First-principles data

Mg$_{3}$MnSe$_{2}$Te$_{2}$ (space group R3m)
functional: DFT-r2SCAN
remark: not the ground state
mean atomic volume: 29.5 Å³ per atom

CuF3 (space group P6322), -3% biaxial strain in the (10-10) plane
functional: DFT-HSE06
calculated band-gap energy: 0.40 eV

ordered Mg$_{1.5}$Zn$_{0.5}$GeO$_{4}$ (space group R$\bar{3}$m), cell parameters taken from Mg$_{3}$ZnSi$_{2}$O$_{8}$
functional: DFT-HSE06
calculated E$_{g}$ (direct): 4.860 eV

ordered MgSnP$_{1.5}$As$_{0.5}$ (space group C2), +1.5% biaxial strain parallel to (001)
functional: DFT-HSE06
calculated E$_{g}$ (direct): 1.772 eV
energy difference ΔE with respect to the unstrained lattice: 3.548 meV per atom
average in-plane stress (tensile positive): 1.470 GPa

Hf$_{2}$N$_{2}$S (space group P6$_{3}$/mmc)
functional: DFT-PBEsol
formation energy from the elements: -1.92 eV/atom

Sr$_{2}$InRh$_{3}$O$_{8}$ (space group R3m)
functional: DFT-PBEsol
remark: doubtful
direction-averaged hole mass m$_{h}$ (harmonic mean): 2.840 m_e

TiSe$_{2}$I$_{2}$ (space group C2/m)
functional: r²SCAN+D3(BJ)
mean atomic volume: 30.2 Å³ per atom

GaAl$_{5}$SbAs$_{5}$ (space group P3m1), (0001) biaxial strain, ε$_{∥}$ = -4.5%, ε$_{⊥}$ = 0
functional: GFN1-xTB (tight binding)
energy difference ΔE with respect to the unstrained lattice: 50.86 meV per atom
average in-plane stress (tensile positive): -9.001 GPa

ScLuTe$_{3}$ (space group Cmc2$_{1}$)
functional: r²SCAN+D3(BJ)
softest optical mode frequency at q = 0 (negative if unstable): 40.84 cm-1

ZnCdP4 (space group Pc)
functional: DFT-PBEsol
softest optical mode frequency at q = 0 (negative if unstable): 65.90 cm-1
⟨ε$_{∞}$⟩: 10.27
polarization-averaged long-wavelength refractive index: 3.204

ordered Zn$_{2}$Se$_{0.5}$S$_{0.5}$Po (space group I$\bar{4}$)
functional: DFT-r2SCAN
softest optical mode frequency at q = 0 (negative if unstable): 52.37 cm-1

Y$_{3}$CuO$_{6}$ (space group P2/m)
functional: DFT-PBEsol
remark: doubtful
average electron effective mass: 1.71 m_e

HfNb2VN4 (space group P3m1)
functional: r²SCAN+SOC
formation energy from the elements: -1.35 eV/atom

Sr$_{2}$Au$_{3}$Si (space group Pmm2)
functional: PET-OMAD-S (machine-learned potential)
Voigt–Reuss–Hill shear modulus: 23.24 GPa
polycrystalline Young's modulus (Hill): 61.45 GPa
Poisson's ratio ν$_{H}$ in the Hill approximation: 0.322
polycrystalline P-wave velocity: 3.117 km/s
polycrystalline transverse sound velocity: 1.597 km/s
Debye temperature from elastic constants: 184.3 K

MoP2 (space group C2/m), at 3 GPa
functional: SevenNet-l3i5 (machine-learned potential)
remark: without LO-TO splitting
highest-frequency Γ mode without LO–TO splitting: 425 cm-1

In$_{4}$BAs$_{3}$Sb$_{2}$ (space group Cm)
functional: DFT-PBEsol
softest optical mode frequency at q = 0 (negative if unstable): 31.99 cm-1